First-principles data

Formula  System  Functional  Remark  Ground-state In partial charge from intrinsic atomic orbitals [e]
amorphous Al2O3 on amorphous InGaZnO4  In atom (bonded to 5 O at 2.11 to 2.47 Å and 1 N at 2.17 Å; bonded to the added N; 0.6 Å into the amorphous Al2O3 from the interface) at an O vacancy with added N (charge +4; spin moment 1 μB; 1.5 Å into the amorphous Al2O3 from the interface) in a stack  DFT-HSE06  one small model of the interface; includes a wider rearrangement of the stack; an unsure alignment; atoms move off their sites  1.28
amorphous SiO2 on amorphous InGaZnO4  In atom (bonded to 4 O at 2.12 to 2.16 Å and 1 S at 2.48 Å; bonded to the added S; 0.8 Å into the amorphous InGaZnO4 from the interface) at an O vacancy with added S (charge 0; 1.5 Å into the amorphous InGaZnO4 from the interface) in a stack  DFT-HSE06  one small model of the interface  1.13